Computed values

r²SCAN run on V6MnGa5 (space group Cmmm) finished: mean Bader charge (V) = 0.59 e, mean Bader charge (Mn) = -0.19 e, mean Bader charge (Ga) = -0.67 e
r²SCAN run on Eu2BN2Cl (space group R-3m) finished: magnetic moment = 2.33 μB per atom
r²SCAN run on SrMg5Zn3 (space group Cmcm) finished: states at the Fermi level per eV per atom of its element (Sr 4d) = 0.75, states at the Fermi level per eV per atom of its element (Zn 3d) = 0.003
r²SCAN+U run on LiZnFeF6 (space group P321) finished: field gradient Vzz (Zn) = 0.87 ×10²¹ V/m², field gradient's asymmetry (Zn) = 0.08, quadrupole coupling size (Zn) = 2.58 MHz, highest NQR line (Zn) = 0.772 MHz, field gradient Vzz (Fe) = -1.19 ×10²¹ V/m², field gradient's asymmetry (Fe) = 0.48
r²SCAN+rVV10 run on C20H22Cl2N2O6PdS2 (space group P-1) finished: energy above hull = 374 meV/atom, cohesive energy = 4.62 eV/atom, density = 1.83 g/cm³
r²SCAN run on Y9Mg5Pt4 (space group P4/mmm) finished: absorption of a small sphere in water (400 to 700 nm) = 22 μm²/μm³, absorption of a small sphere in water (700 to 1350 nm) = 6.8 μm²/μm³
r²SCAN run on NaSr2IrO6 (space group P21/c) finished: electron density of states mass = 12 m_e, effective density of conduction states at 300 K = 1e+21 per cm³, distance to the next conduction band of its spin = 0.00 eV, hole mass = 8.1 m_e, hole density of states mass = 14 m_e, effective density of valence states at 300 K = 1.2e+21 per cm³
r²SCAN run on Co3Ni4 (space group I4/mmm) finished: reflectance (450 nm) = 67 %, reflectance (550 nm) = 64 %, reflectance (633 nm) = 65 %, reflectance (650 nm) = 66 %
r²SCAN+rVV10 run on C10H24CdCl2N4S2 (space group P-1) finished: shear modulus = 5.6 GPa, Young's modulus = 15.0 GPa, Poisson ratio = 0.34, density = 1.69 g/cm³, hydrostatic bulk modulus = 14.8 GPa, universal anisotropy index = 1.2
r²SCAN+rVV10 run on MnFeTe2 (space group P-4m2) finished: electron effective mass = 4.30 electron masses
r²SCAN run on IrGaGe2 (space group Cmcm) finished: resistivity times mean free path along worst axis = 72.1 ×10⁻¹⁶ Ω m²
r²SCAN run on CaZnSi (space group Pnma) finished: quadrupole coupling size (Zn) = 13.9 MHz, highest NQR line (Zn) = 4.16 MHz, field gradient Vzz (Si) = -1.42 ×10²¹ V/m², field gradient's asymmetry (Si) = 0.95
r²SCAN run on Sr2Ag4AuGa3 (space group P-4m2) finished: states at Fermi level with spin-orbit coupling = 0.44 per eV per atom
r²SCAN + SOC run on YGaTe3 (space group Ama2) finished: valence spin splitting = 2 meV, valence spin splitting coefficient α = 0.14 eV Å, conduction spin splitting = 13 meV, conduction spin splitting coefficient α = 0.55 eV Å
r²SCAN+U+rVV10 run on CsCr(NH3)6(ClO4)2Cl2 (space group R-3) finished: electron density of states mass = 12 m_e, effective density of conduction states at 300 K = 9.8e+20 per cm³, distance to the next conduction band of its spin = 0.01 eV, distance to the conduction bottom of the other spin = 0.28 eV, hole mass = 11 m_e, hole density of states mass = 13 m_e
r²SCAN run on PdSeO3 (space group Pnma) finished: bulk over shear modulus = 1.09, longitudinal sound speed = 3.69 km/s, transverse sound speed = 2.37 km/s, mean sound speed = 2.61 km/s, Debye temperature = 323 K, minimum lattice thermal conductivity = 0.81 W/(m K)